rev-vdW-DF2//r2SCAN+rVV10 predicts that the etch reaction 1/2 Ga2O3(s) + 3 Hacnac(g) → Ga(acnac)3(g) + 1.5 H2O(g) (acnac = 4-iminopent-2-en-2-olate) of crystalline Ga2O3 [C2/m] (remark: only r2SCAN+rVV10 has a lab check's verdict) has an energy change of the overall reaction per etched atom of 0.40 eV.
HSE06-D3(BJ)//r2SCAN+rVV10 predicts that the reaction Hf* + 4 F* + 2 HCl(g) → Hf vacancy + HfF2Cl2(g) + 2 HF(g) at a top Hf atom (originally bonded to 6 F) on glassy HfOF2 (1.39 nm² cell) (remark: r2SCAN+rVV10 missed its lab check on which materials etch; one site of one small amorphous model) has an energy change of the overall reaction per etched atom of 2.79 eV.